DFT results

formula & functional & remark & electron Schottky barrier [eV] & hole Schottky barrier [eV] \\
\hline
Si(100)–Ti5Si3 interface, with interfacial Ge & r2SCAN with HSE06 band edges & this method failed its lab check & 0.28 & 0.84 \\